Computed values

formula, symmetry, functional, result
EuRh3B2, "P6/mmm, #191", r²SCAN, on-site magnetic moment m_Eu 6.74 Bohr magnetons
Cs3CuCl5, I422, r²SCAN+U+rVV10, on-site magnetic moment m_Cu 0.63 Bohr magnetons
EuAg5, "P6/mmm, #191", r²SCAN, on-site magnetic moment m_Eu 6.90 Bohr magnetons
CoNi3Pt, "P21/m, #11", r²SCAN, on-site magnetic moment m_Co 2.13 Bohr magnetons; on-site magnetic moment m_Pt 0.40 Bohr magnetons
Sc2HfCo3, P4/mmm, r²SCAN, on-site magnetic moment m_Sc -0.34 Bohr magnetons; on-site magnetic moment m_Hf -0.26 Bohr magnetons
NiRh5Pt4, "P4/mmm, #123", r²SCAN, on-site magnetic moment m_Ni 0.91 Bohr magnetons
Sc2MnCo2, "Immm, #71", r²SCAN, on-site magnetic moment m_Sc -0.35 Bohr magnetons; on-site magnetic moment m_Mn 3.39 Bohr magnetons; on-site magnetic moment m_Co 1.09 Bohr magnetons
Ca2MgPtO6, "P21/c, #14", r²SCAN, on-site magnetic moment m_Pt 0.57 Bohr magnetons
YFe2B2, I4/mmm, r²SCAN, on-site magnetic moment m_Y -0.07 Bohr magnetons; on-site magnetic moment m_Fe 1.69 Bohr magnetons; on-site magnetic moment m_B -0.14 Bohr magnetons
Cu2NpI6, "C2/m, #12", r²SCAN+U+rVV10, on-site magnetic moment m_Cu -0.08 Bohr magnetons; on-site magnetic moment m_Np 3.49 Bohr magnetons
NbCoNiRh, Pmmm, r²SCAN, on-site magnetic moment m_Nb -0.26 Bohr magnetons; on-site magnetic moment m_Co 1.08 Bohr magnetons; on-site magnetic moment m_Ni 0.18 Bohr magnetons; on-site magnetic moment m_Rh 0.11 Bohr magnetons
CuRe2O8·4H2O, "P-1, #2", r²SCAN+rVV10, on-site magnetic moment m_Cu 0.75 Bohr magnetons